Simulation summary

crystal & symmetry & system & observed & functional & remark & result \\
\hline
AlTi2N3 & P63mc & lattice fixed to that of In2AlN3 & - & DFT-PBEsol & - & mean density of states in a window of roughly ±0.4 eV centred on EF 0.572 states/eV per atom \\
WN & P63mc & uniaxial strain ∥ [0001]: +2% & - & DFT-r2SCAN & - & mean density of states in a window of roughly ±0.4 eV centred on EF 0.401 states/eV per atom \\
Fe & I4/mmm & (001) plane strained biaxially by -1% & unstrained Fe (fcc, Fm-3m): ordered moment 0.7 μB (for Fe, metastable fcc phase) & DFT-PBEsol & - & mean density of states in a window of roughly ±0.4 eV centred on EF 1.270 states/eV per atom; largest atomic spin magnetic moment 1.273 Bohr magnetons; strain energy 3.651 meV atom⁻¹; ⟨σ∥⟩ (tension positive) -5.706 GPa \\
Al2CuO4 & Fd-3m & - & - & DFT-r2SCAN & doubtful & mean density of states in a window of roughly ±0.4 eV centred on EF 0.417 states/eV per atom; spin polarization near the Fermi level -97.59 % \\
HfMoCN & P-6 & at 12 GPa & - & DFT-r2SCAN & - & mean density of states in a window of roughly ±0.4 eV centred on EF 0.283 states/eV per atom \\
SrScCu10 & P6/mmm & at 16 GPa & - & DFT-PBE & - & mean density of states in a window of roughly ±0.4 eV centred on EF 0.472 states/eV per atom \\
Nb8N5 & Cmmm & - & - & DFT-PBE & - & mean density of states in a window of roughly ±0.4 eV centred on EF 0.540 states/eV per atom \\
NbTi5N6 & C2/m & (001) plane strained biaxially by +3% & - & DFT-PBE & - & mean density of states in a window of roughly ±0.4 eV centred on EF 0.442 states/eV per atom \\
FeTeO4 & Cmmm & - & - & DFT-PBEsol & not the ground state; doubtful & mean density of states in a window of roughly ±0.4 eV centred on EF 0.402 states/eV per atom; spin polarization near the Fermi level -64.05 % \\
Y2CoAl8 & P4/mmm & at 15 GPa & - & DFT-PBE & - & mean density of states in a window of roughly ±0.4 eV centred on EF 0.289 states/eV per atom \\
PbMgCa2Ge2 & I-4 & - & - & r2SCAN+SOC & - & mean density of states in a window of roughly ±0.4 eV centred on EF 0.291 states/eV per atom \\
As2AlB3N6 & P3m1 & at a pressure of 2 GPa & - & GFN1-xTB (tight binding) & - & mean density of states in a window of roughly ±0.4 eV centred on EF 0.234 states/eV per atom \\
AlMn3Mg2Se8 & R-3m & - & - & DFT-PBEsol & - & mean density of states in a window of roughly ±0.4 eV centred on EF 0.401 states/eV per atom; spin polarization near the Fermi level 49.37 %; largest atomic spin magnetic moment 3.705 Bohr magnetons \\
BAlNSb & P3m1 & at a pressure of 4 GPa & - & DFT-PBE & - & mean density of states in a window of roughly ±0.4 eV centred on EF 0.162 states/eV per atom \\
VBiAs2Br2 & Pmm2 & - & - & PBE+D3(BJ) & doubtful & mean density of states in a window of roughly ±0.4 eV centred on EF 0.422 states/eV per atom; largest atomic spin magnetic moment 2.169 Bohr magnetons \\
Nb2TaP3 & Cm & Cm atomic arrangement with 50% mixed pairs & - & DFT-PBEsol & - & mean density of states in a window of roughly ±0.4 eV centred on EF 0.225 states/eV per atom; energy measured from that of the Cm ordering with an unlike-pair fraction of 25% -0.232 meV atom⁻¹ \\